Computed values

| formula | space group | case | method | remark | isotropic hyperfine coupling constant of ¹⁷⁷Hf [MHz] | ¹⁷⁷Hf dipolar HFC A_dip (A∥ = A_iso + 2A_dip) [MHz] |
|---|---|---|---|---|---|---|
| monoclinic hafnium dioxide | P21/c | Nb-Ba pair (Nb_Hf–Ba_Hf), charge 0, spin 1/2, about C1 symmetry, nucleus: Hf with 7 O at 1.97 to 2.46 Å, 2.26 Å from the atom with the most spin | r2SCAN on HSE06 geometries | this charge is never the stable one; the isotropic part lacks core polarization | -19.9 | -0.54 |